Computed values

## aminated monoclinic HfO2(001), with 3.8 bridging NH2 and 3.8 bridging OH per nm², then modified (NH2 replaced by Cl: 0.9 per nm²), recoil ejection of HfCl from the surface, kick along the outward normal to the group HfCl as a whole, which has 5 Hf-O bonds to the surface and whose Hf lies 2.54 Å below the highest atom, 1.06 nm² cell at 0 K, one trajectory after a recoil of 17.14 eV, the departing fragment being the kicked atoms with any ligands that hung on them, less any that have broken away
r2SCAN molecular dynamics results
remark: may be off, as the trajectory didn't conserve energy well
Δz of the departing fragment at 13.3 fs: 0.51 Å
Δz of the departing fragment at 26.8 fs: 1.00 Å
Δz of the departing fragment at 43.3 fs: 1.55 Å
Δz of the departing fragment at 58.3 fs: 2.00 Å
Δz of the departing fragment at 77.8 fs: 2.53 Å
Δz of the departing fragment at 97.3 fs: 3.00 Å

## initially bare Al(111), then modified (added Br: 4.8 per nm²), recoil ejection of Br from the surface, kick along the outward normal to the Br atom, which has 1 Br-Al bond to the surface and is outermost, 0.83 nm² cell at 0 K, one trajectory after a recoil of 3.912 eV, the departing fragment being the kicked atoms with any ligands that hung on them, less any that have broken away
r2SCAN molecular dynamics results
Δz of the departing fragment at 194 fs: 3.53 Å
Δz of the departing fragment at 271.92 fs: 4.02 Å

## fluorinated rutile GeO2(110), with 5.6 terminal F and 5.6 bridging F per nm², recoil ejection of GeF from the surface, 18.0 eV recoil along the outward surface normal applied to GeF as a unit, bridging ligands included, 4 Ge-O, 1 Ge-F and 1 F-Ge surface bonds, Ge 1.96 Å beneath the topmost atom, 1.07 nm² supercell, T = 0 K, single MD trajectory, fragment taken as the kicked atoms with any ligands carried along, less any that detached
r2SCAN molecular dynamics results
Δz of the departing fragment at 8.77 fs: 0.53 Å
Δz of the departing fragment at 18.69 fs: 1.04 Å
Δz of the departing fragment at 30.06 fs: 1.56 Å
Δz of the departing fragment at 42.26 fs: 2.03 Å
Δz of the departing fragment at 57.77 fs: 2.53 Å
Δz of the departing fragment at 79.45 fs: 3.06 Å